DFT results

2H-MoSe2 (P63/mmc) with V on 12.5% of the Mo sites (2.0×10²¹ cm⁻³), bulk layered crystal, periodic array of neutral dopants, at the undoped r2SCAN+rVV10 lattice, no spin-orbit coupling; r2SCAN on r2SCAN+rVV10 geometries (remark: not checked against measurements); dopant-induced shift ΔE of the lowest-lying sublevel of the minority-spin valence-band edge -0.581 eV; spectral weight of the lowest minority-spin level formed by the splitting of the top of the valence band 14 %; minority-spin VB edge shift (doped − undoped), second-lowest split level 0.293 eV; spectral weight of the second-lowest VBM-derived level (minority spin) 85 %
OH-terminated amorphous HfO2 (6.7 OH nm⁻²), inhibitor layer of hexafluoroacetylacetone (enol) (bound by Hhfac + OH* → C5HO2F6* + H2O), 1.19 nm² cell; r2SCAN+rVV10 (remark: this method missed its lab check on layers' densities and losses; one patch of a glass that a learned potential made); saturation coverage, until sites run out or further molecules gain over 0.6 eV less than the first 2.5 molecules per nm²